Computed values

With DFT (r2SCAN), we obtain for an extra Re atom in amorphous Ti37Al27C36 (relaxed from the largest voids, mean over sites) (remark: a learned potential made the glass) a Re magnetic moment at the energy minimum of 0.0 Bohr magnetons and an equilibrium distance between Re and the closest atom of 2.18 Å.